ωB97M-V//ωB97X-D3(BJ) predicts that gaseous RuMe(CO)⁻ (anion of: carbonyl(methyl)ruthenium) (remark: a ground state's spin is unsure) has a ground-state multiplicity of 3. r²SCAN+rVV10 gives a substrate-free film of 5 cation layers cut parallel to (112̄0) from a wurtzite-type GaN crystal (P63mc) (bare) (remark: not checked against measurements) a surface formation energy (mean of both faces) of 2.19 J m-2, an energy referenced to the bulk hexagonal wurtzite (P63mc) crystal of 783.4 meV per cation and an absolute difference in E_vac between the top and bottom surfaces of 0.00 eV. DFT-PBEsol predicts that perovskite-type LaLuO₃ ((001) film at +1% biaxial strain, space group P21/m) (remark: not checked against measurements) has an ω_min of the optical phonons at Γ (20-atom cell, nonanalytic term excluded) of 75 cm-1 and a highest zone-centre optical phonon frequency in the 20-atom cell without LO-TO splitting of 631 cm-1. PBEsol (partly with r²SCAN force constants) + T-matrix and Boltzmann transport gives La_Zn in ZnInGaO₄ (R3m) (ordered model, charge +1, no free-carrier scattering, 1e20 defects/cm³, averaged over directions) (remark: the same calculation in r2SCAN missed its lab check on dopants that give free carriers; the real, disordered material conducts heat much less well) a phonon thermal conductivity at 300 K with the defect's mass mismatch but unchanged force constants of 20.1 W/m-K. transition-state theory on r²SCAN+rVV10 gives the reaction C2H5* → H* + C2H4(g) (β-hydride elimination; the group's β H atom goes to a surface P atom that is bonded to its site) at the two atoms of one dimer (Ga-C2H5 and bare P) on otherwise clean GaP(001)-2×4 with mixed dimers (2.36 nm² cell) (remark: not checked against measurements) a lg(k/s⁻¹) at 400 °C of 6.1, a lg(k/s⁻¹) at 550 °C of 7.4 and a lg(k/s⁻¹) at 700 °C of 8.3. r²SCAN+rVV10 predicts that MoO2Cl2 adsorbed on a full inhibitor layer of ethanol (bound by EtOH → C2H5O* + ½ H2; 4.2 per nm²) on clean Pt(111) (1.67 nm² cell) (remark: the reference layer relaxed to a lower form) has a nearest-neighbour distance from the molecule's Mo to inhibitor O of 2.19 Å, a nearest-neighbour distance from the molecule's O to surface Pt of 2.05 Å, a z(Mo, precursor) − z(top heavy atom, undisturbed layer) of 0.7 Å and a net Bader charge of the adsorbed molecule of -0.22 e. HSE06 ΔSCF on r²SCAN+rVV10 geometries gives a Cl atom (bonded to Hf; Cl-Hf 2.32 Å; one of 2 alike) of intact adsorbed HfCl4 on amorphous SiO₂ bearing 4.1 silicon-bound CH₃ groups per square nanometer (coverage 0.69 per nm²) (remark: not checked against measurements; one small patch, and a learned potential made the glass; at best metastable, as a reacted form is lower) a Cl 2p3/2 BE shift (reference: Cl attached to Hf in HfCl₄ vapor) of -2.48 eV. DFT-PBEsol gives the Al adatom on Al/Au-terminated P21/m AuAl(10-1) (ideal cut, lowest-energy termination, cell with β = 92°) (remark: the same calculation in r2SCAN missed its lab check on pure metals' adatoms; a lower path may exist; may depend on the cell's size; this ideal face wouldn't be stable in equilibrium) an activation energy for migration across [010] of 1.18 eV. RPBE gives interstitial F at the B20 CoSi(001)/Ti-terminated TiN(111) interface (one solute atom per 1.15 nm², matched at 6:15 surface cells, rotated by 0°, TiN strained by 1.5% and -2.4%) (remark: not checked against measurements; an idealized interface, with no sites tried inside the TiN; the interface was relaxed in a higher electronic state) an E_seg at the most stable site, relative to a bulk CoSi interstitial site (negative = bound) of -4.61 eV. ωB97M-V//ωB97X-D3(BJ) predicts that the removal of one chlorine atom from an isolated BHCl₂ molecule to leave BHCl (remark: not checked against measurements) has a ΔE_diss(0 K) of 5.29 eV. DFT (r2SCAN) predicts that Si on As's site next to a vacancy of As in zinc-blende GaAs (F-43m) (charge 0) (remark: such values missed their lab check; one k-point can split like atoms by about 0.3 eV) has an initial-state As 3d BE shift vs. pristine bulk (one atom, 3.3 Å from defect center) of 0.00 eV, an initial-state As 3d BE shift vs. pristine bulk (one atom, 4.4 Å from defect center) of -0.06 eV, an initial-state As 3d BE shift vs. pristine bulk (one atom, 4.5 Å from defect center) of 0.21 eV, an initial-state As 3d BE shift vs. pristine bulk (one atom, 5.1 Å from defect center) of 0.08 eV, an initial-state As 3d BE shift vs. pristine bulk (one atom, 5.2 Å from defect center) of -0.02 eV and an As 3d BE(defective) − BE(pristine), initial state only, 3-atom mean for the lower-valued of 2 kinds of site at 5.3 Å from the defect centre of -0.08 eV. r²SCAN+rVV10 gives a C atom (in C4H12NSi; bonded to 3 H and N; one of 2 alike) of reacted SiMe3(NMe2) (split into C4H12NSi (on Ir and O) and CH3 (on O)) on Ir(111), with a quarter layer of O in fcc hollows (2×2) (coverage 0.98 per nm²) (remark: other products may be lower) a d(C–H) of 1.09 Å, a d(C–N) of 1.49 Å and a Δz above the uppermost heavy atom of the adsorbate-free surface of 1.7 Å. DFT (r2SCAN) predicts that CoSi₂ (Fm3̄m) (fluorite-type structure, under a constant hydrostatic pressure of 4 GPa, in tension along [100], other stresses relaxed, stress and strain counted from the hydrostatic state) (remark: run without spin, though a magnetic state lies lower at the highest stress; past the first instability in r2SCAN) has a spacing of the Si-Si neighbours stretched most by the load at 15% strain in tension of 3.035 Å, a spacing of the Si-Si neighbours stretched most by the load at 17.5% strain in tension of 3.101 Å, a spacing of the Si-Si neighbours stretched most by the load at 20% strain in tension of 3.167 Å, a spacing of the Si-Si neighbours stretched most by the load at 22.5% strain in tension of 3.233 Å, a spacing of the Si-Si neighbours stretched most by the load at 25% strain in tension of 3.299 Å and a spacing of the Si-Si neighbours stretched most by the load at 27.5% strain in tension of 3.365 Å. RPBE predicts that the Se_Cu substitutional defect at the Σ5(310)[001] STGB in fcc Cu (one Se atom per 0.20 nm² of boundary, pulled along its normal at 0 K with the lateral lattice held, 40-site bicrystal 3.6 Å across at its narrowest with boundaries 12 Å apart) (remark: not checked against measurements; usually a few % past an instability) has an ideal tensile strength (maximum normal stress) of 8.2 GPa. r²SCAN+rVV10 predicts that MoOCl4 adsorbed on amorphous HfO₂ surface bearing 6.7 OH groups per nm² (1.19 nm² cell) (remark: not checked against measurements; includes a rearrangement of the surface; one patch of a glass that a learned potential made) has a non-dissociative adsorption energy (negative if bound) of -2.16 eV. r²SCAN+rVV10 gives the etch step (*Si)GeH2Cl + HCl(g) → *SiH + GeH2Cl2(g) (HCl breaking the last Ge-Si back bond) on Si(111), with one H on each top Si atom (1.15 nm² cell) (remark: not checked against measurements) an E_ads of the reactant (negative if bound) of -0.26 eV, a reaction energy from separated reactants to separated products of -0.17 eV, a ΔE (separated reactants → adsorbed products) of -0.39 eV and an energy required to desorb the volatile reaction product of 0.22 eV.